Calculated properties

With HSE, we obtain for Zr-site Ir in monoclinic ZrO2 (space group P21/c, #14) (charge 0, spin 1/2, about C1 symmetry) a total spin-up minus spin-down population of the Ir atoms of 0.75 electrons, a total spin-up minus spin-down population of the O atoms of 0.23 electrons and a total spin-up minus spin-down population of the Zr atoms of 0.02 electrons.